Simulation summary

We ran r2SCAN on the O-Ge pair (O_C–Ge_C) in C (Fd-3m) (q = -2) (remark: such values missed their lab check) and found that its initial-state chemical shift of the carbon 1s binding energy for one atom 1.9 Å from the centre of the defect, referenced to the perfect lattice is -1.62 eV, its initial-state C 1s core-level binding-energy shift relative to the perfect crystal, averaged over 2 atoms 2.0 Å from the defect center is -4.20 eV, its initial-state C 1s core-level binding-energy shift relative to the perfect crystal, averaged over 2 atoms 2.3 Å from the defect center is -2.92 eV, its initial-state C 1s core-level binding-energy shift relative to the perfect crystal, averaged over 2 atoms 2.5 Å from the defect center is -1.76 eV, its initial-state ΔEB(C 1s), defective minus perfect crystal, for a single atom 2.6 Å from the defect centre (lower signed value of 2 site types there) is -2.91 eV and its initial-state chemical shift of the carbon 1s binding energy, referenced to the perfect lattice, for the atom with the higher value of 2 distinct kinds lying 2.6 Å from the centre of the defect is -1.80 eV.
We ran r2SCAN on interstitial C next to interstitial N in 4H-SiC (P63mc) (4H polytype, charge -1, on the C site with 4 Si at 1.89 Å) (remark: such values missed their lab check) and found that its initial-state chemical shift of the carbon 1s binding energy for one atom 1.0 Å from the centre of the defect, referenced to the perfect lattice is 0.27 eV, its initial-state chemical shift of the carbon 1s binding energy for one atom 1.1 Å from the centre of the defect, referenced to the perfect lattice is -0.99 eV, its initial-state chemical shift of the carbon 1s binding energy for one atom 2.5 Å from the centre of the defect, referenced to the perfect lattice is -0.73 eV, its initial-state chemical shift of the carbon 1s binding energy for one atom 2.6 Å from the centre of the defect, referenced to the perfect lattice is -0.74 eV, its initial-state chemical shift of the carbon 1s binding energy for one atom 2.7 Å from the centre of the defect, referenced to the perfect lattice is -0.45 eV and its initial-state chemical shift of the carbon 1s binding energy for one atom 3.2 Å from the centre of the defect, referenced to the perfect lattice is -0.85 eV.